Computed values

tetragonal PtCu2Al [I-4m2], Al-site Si (SiAl), 1 in 8 | PET-OMat-S (machine-learned potential) | substitution energy: 0.83 eV
trigonal TaSn2S3Se3 [P3m1], Se-site As (AsSe) (site 1 of 3), 1 in 12 | r2SCAN+D3(BJ) | substitution energy: 1.63 eV
triclinic Cs2Hg3Sn2S8 [P-1], Hg-site Al (AlHg) (3-fold site), 1 in 6 | MS1 (remark: doubtful: it includes the strain energy of another functional's geometry) | substitution energy: -1.72 eV
Na3InCl6 [R-3], Br substituting for Cl, 1 in 18 | AM05 (remark: doubtful: it includes the strain energy of another functional's geometry) | substitution energy: 0.35 eV
rhombohedral BiAlO3 [R3c], Ag substituting for Al, 1 in 8 | HSE06 | substitution energy: 10.17 eV
trigonal Ba6PtSb2 [P31m], Sb-site P (PSb), 1 in 6 | MACE-MPA-0 (machine-learned potential) | substitution energy: 0.43 eV
monoclinic CSiO4 [P2_1], C-site Ga (GaC), 1 in 4 | SCAN (remark: doubtful: it includes the strain energy of another functional's geometry) | substitution energy: -1.33 eV
rhombohedral KNa2Cu3P2 [R-3m], Na-site Mg (MgNa), 1 in 8 | r2SCAN+D4 (remark: doubtful: it includes the strain energy of another functional's geometry) | substitution energy: 0.89 eV
Al7P3As4 [R3m], Cd substituting for Al (site 2 of 7), 1 in 21 | HSE06 (remark: doubtful: it includes the strain energy of another functional's geometry) | substitution energy: 2.20 eV
orthorhombic Cu2HgSiSe2Te2 [Fmm2], Hg-site In (InHg), 1 in 4 | r2SCAN | substitution energy: -0.06 eV
cubic LiScAuAl [F-43m], Sc-site Lu (LuSc), 1 in 8 | vdW-DF-cx (remark: doubtful: it includes the strain energy of another functional's geometry) | substitution energy: 0.26 eV
tetragonal HfMnAu4 [P4/mmm], Hf-site W (WHf), 1 in 4 | PBEsol | substitution energy: 3.17 eV
tetragonal Pb3S2Se [P4/mmm], Pb-site Al (AlPb) (next to 5 S and 1 Se), 1 in 12 | PBEsol (remark: doubtful) | substitution energy: -0.33 eV
Mg3Y2Cu [R-3m], Lu substituting for Y, 1 in 8 | SG4 | substitution energy: 0.12 eV
orthorhombic TaW3Mo4 [Pmmm], Mo-site Re (ReMo) (next to 8 W), 1 in 16 | HSE06 | substitution energy: -0.27 eV
MnP-type tungsten phosphide, P-site Br (BrP), 1 in 16 | HSE06 | substitution energy: 4.43 eV
tetragonal Ir3Si [I4/mcm], Ir-site Hf (HfIr) (13-fold site), 1 in 24 | MACE-MPA-0 (machine-learned potential) | substitution energy: -1.52 eV
monoclinic Ba2YB2O6Cl [P2_1/m], Y-site Sr (SrY), 1 in 4 | mBEEF (remark: doubtful: it includes the strain energy of another functional's geometry) | substitution energy: 4.35 eV
monoclinic Ta2NbCN2 [Cm], Ta-site Hf (HfTa) (site 2 of 4), 1 in 12 | PET-OMAD-S (machine-learned potential) | substitution energy: 0.13 eV
ruthenium (Ru), substitutional Au dopant (AuRu), 1 in 36 | LDA (remark: doubtful: it includes the strain energy of another functional's geometry) | substitution energy: 1.13 eV
tetragonal Ti4AuZn [P4/mmm], Ti-site Zr (ZrTi) (next to 8 Ti and 4 Zn), 1 in 16 | PBEsol | substitution energy: 0.11 eV
cubic Ti2Ir6B [Fm-3m], Ti-site vanadium, 1 in 8 | HSE06 | substitution energy: 2.10 eV
K2HgTe2 [Ibam], Sb substituting for Te, 1 in 12 | LDA (remark: doubtful: it includes the strain energy of another functional's geometry) | substitution energy: 1.63 eV
cubic Ta3Al2C [P4_132], Al-site In (InAl), 1 in 8 | MACE-MPA-0 (machine-learned potential) | substitution energy: 1.05 eV
Sr2CuO3 [Immm], P substituting for O (next to 2 Cu), 1 in 15 | SevenNet-0 (machine-learned potential) | substitution energy: 4.66 eV
Cr5B2P [Fmmm], Mo substituting for Cr (9-fold site), 1 in 20 | PET-OMat-S (machine-learned potential) | substitution energy: 0.24 eV
LiCu2SbSe4 [I-42m], Pb substituting for Sb, 1 in 4 | HSE06 | substitution energy: 0.63 eV
Rh2In9 [P21/c], Pt substituting for Rh, 1 in 8 | PET-OMat-S (machine-learned potential) | substitution energy: -0.07 eV
Pt4SSe7 [P3m1], Sb substituting for Pt (site 4 of 4), 1 in 12 | OFR2 (remark: doubtful: it includes the strain energy of another functional's geometry) | substitution energy: 0.90 eV
stannite silver zinc tin sulfide, Ag-site Se (SeAg), 1 in 10 | PBEsol | substitution energy: 1.88 eV
Zr2ZnN [R-3m], Sn substituting for Zr, 1 in 14 | rev-vdW-DF2 (remark: doubtful: it includes the strain energy of another functional's geometry) | substitution energy: 2.10 eV
Ni6Cu3Sn2Sb [P-3m1], Li substituting for Ni (next to 4 Cu, 1 Sb and 3 Sn), 1 in 24 | PBEsol | substitution energy: -0.27 eV